Q: What does DFT (r2SCAN) give for GaPV2O8 in C2/m?
A: The mean atomic volume is 11 Å3/atom.

Q: What does N12 give for chalcopyrite cadmium silicon diphosphide (+1% uniaxial strain along [100])?
A: The mean atomic volume is 21 Å3/atom.

Q: What does r2SCAN+D4 give for wurtz-stannite AgCd2GaSe4 in Pmn21?
A: The mean atomic volume is 27 Å3/atom.

Task: estimate the HSE06+D3 result for PbBrI in No. 166 (at 2 GPa).
Answer: mean atomic volume 36 Å3/atom

Q: What does DFT (r2SCAN) give for CsK₂Na₂H₅ in No. 12?
A: The mean atomic volume is 22 Å3/atom.

Q: What does hybrid DFT (HSE06) give for In₂CuGa₃O₆ in No. 12 (-1.5% biaxial strain in the (001) plane)?
A: The mean atomic volume is 12 Å3/atom.

Task: estimate the DFT (r2SCAN) result for Cd₄SnSe₅ in No. 139.
Answer: mean atomic volume 24 Å3/atom

Task: estimate the r2SCAN+rVV10 result for Au2Ga2P2SbAs in P2.
Answer: mean atomic volume 23 Å3/atom

Q: What does hybrid DFT (HSE06) give for BaMg2N2 in P-3m1?
A: The mean atomic volume is 16 Å3/atom.

Q: What does HSEsol give for ScAg2Zn3 in P6/mmm?
A: The mean atomic volume is 17 Å3/atom.

Task: estimate the DFT (r2SCAN) result for YOs in No. 194.
Answer: mean atomic volume 23 Å3/atom

Task: estimate the r2SCAN+D3(BJ) result for Pt3Te2Se4 in Cm.
Answer: mean atomic volume 22 Å3/atom